DFT results

According to TASK, an O vacancy with 2 N in place of 2 O beside it near the interface of monoclinic HfO2(001) on amorphous SiO2 (0.2 Å into the monoclinic HfO2 from interface 1) (remark: one site in one model; involves a charge at which two N have bonded as N2 or its anion; the defect moves or rebonds away from this site; includes a wider rearrangement of the stack; the same calculation in HSE06 missed its lab check) has a +2/0 transition energy with respect to the valence-band top of monoclinic HfO₂ of 1.91 eV.